Simulation summary

* Si(111) surface with each outermost Si atom capped by one F atom, C atom (in C2H6AlCl; bonded to 3 H and Al; one of 2 alike) of reacted AlMe2Cl (turned into C2H6AlClF (with F from the slab, on Si)), coverage 0.87 per nm²: r2SCAN ΔSCF on r2SCAN+rVV10 geometries (remark: not checked against measurements; an idealized termination; other products may be lower) C 1s core-electron binding energy shift (ΔCEBE) relative to C attached to 3 H and Al in an isolated (CH3)2AlCl molecule -0.81 eV, initial-state C 1s core-level binding-energy shift (reference: C bonded to 3 H and Al in gaseous AlMe2Cl) 0.31 eV, final-state part of the C 1s binding-energy shift vs. C bonded to 3 H and Al in gas-phase AlMe2Cl -1.12 eV
* hydroxylated (-111) facet of m-HfO<sub>2</sub> bearing 2.3 terminal and 2.3 bridging OH groups plus 2.3 adsorbed H<sub>2</sub>O per nm², C atom (bonded to 3 H and C) of intact adsorbed acetic acid, coverage 0.76 per nm²: r2SCAN ΔSCF on r2SCAN+rVV10 geometries (remark: not checked against measurements; at best metastable, as a reacted form is lower) C 1s binding energy shift relative to C bonded to 3 H and C in gas-phase AcOH -0.69 eV, initial-state contribution to the C 1s core-level shift relative to C bonded to 3 H and C in gas-phase AcOH 0.38 eV, relaxation contribution to the C 1s chemical shift, referenced to carbon bonded to 3 H and one C in the free AcOH molecule -1.07 eV
* hydroxylated α-Al<sub>2</sub>O<sub>3</sub>(0001) slab carrying 15.3 bridging OH groups per square nanometer of surface, C atom (in a molecule with no bond to the surface; bonded to H and 2 C; one of 5 alike) of intact adsorbed SiPh(OMe)3, coverage 0.73 per nm²: PBEsol ΔSCF on r2SCAN+rVV10 geometries (remark: not checked against measurements) core-level C 1s binding-energy shift (relative to C bonded to H and 2 C in gaseous SiPh(OMe)3, a mean over 5 such atoms) -0.46 eV
* (0001)-oriented AlN with three-quarters of a monolayer of fluorine atoms, referenced to the topmost aluminum layer, C atom (bonded to 3 H and C; C-C 1.55 Å) of intact adsorbed ZnEt2, coverage 1.00 per nm²: r2SCAN ΔSCF on r2SCAN+rVV10 geometries (remark: not checked against measurements; the slab has an unscreened polarization field; at best metastable, as a reacted form is lower; a bond of the surface opens) ΔE<sub>B</sub>(C 1s) versus C bonded to 3 H and C in ZnEt2 vapour 1.07 eV, initial-state part of the C 1s shift (relative to C bonded to 3 H and C in gaseous ZnEt2) 2.61 eV, relaxation (final-state) contribution to the C 1s core-level shift relative to C bonded to 3 H and C in gaseous Zn(C2H5)2 -1.54 eV
* α-cristobalite SiO<sub>2</sub>(101) slab terminated by 2.4 Me3SiO and 2.4 OH groups per nm² of surface, C atom (in C5H10O2; bonded to 3 H and C; one of 3 alike) of reacted tBuCOOH (turned into C6H13O2 (with CH3 from the slab, on Si)), coverage 0.61 per nm²: HSE06 ΔSCF on r2SCAN+rVV10 geometries (remark: not checked against measurements; one of several forms of this termination; other products may be lower) core-level C 1s binding-energy shift (relative to C bonded to 3 H and C in gaseous tBuCOOH, a mean over 3 such atoms) -0.77 eV
* distorted, bare (100) slab of cubic TaN, C atom (bonded to 3 H and N; one of 4 alike) of intact adsorbed Zr(NEtMe)4, coverage 0.65 per nm²: PBEsol ΔSCF on r2SCAN+rVV10 geometries (remark: not checked against measurements; the thin slab distorts; the surface is metastable, as it has a lower form; the slab is probably too thin, so it may be 0.4 eV off; the hole is probably overscreened in this small cell) core-level C 1s binding-energy shift (relative to C bonded to 3 H and N in gaseous Zr(NEtMe)4, a mean over 4 such atoms, after adding the adsorbate-free surface's work function) -1.07 eV
* bare Rh(111), C atom (bonded to 2 H and 2 C; one of 2 alike) of intact adsorbed Ru(EtCp)2, coverage 1.01 per nm²: PBEsol ΔSCF on r2SCAN+rVV10 geometries (remark: not checked against measurements; partly dissociated, with a bond stretched by over 18%) core-level C 1s binding-energy shift (relative to C bonded to 2 H and 2 C in gaseous Ru(EtCp)2, after adding the adsorbate-free surface's work function) -0.43 eV
* amorphous Si3N4 with 4.3 F and 4.3 NH per nm², C atom (bonded to 2 C and N) of intact adsorbed aniline, coverage 0.86 per nm²: r2SCAN ΔSCF on r2SCAN+rVV10 geometries (remark: not checked against measurements; one small patch, and a learned potential made the glass; the surface is metastable, as it has a lower form) shift in carbon 1s binding energy from that of carbon bonded to nitrogen and 2 carbon atoms in aniline vapour -0.09 eV, initial-state part of the C 1s shift (relative to C bonded to N and 2 C in gaseous aniline) 1.06 eV, final-state (screening) part of the C 1s shift (relative to C bonded to N and 2 C in gaseous aniline) -1.15 eV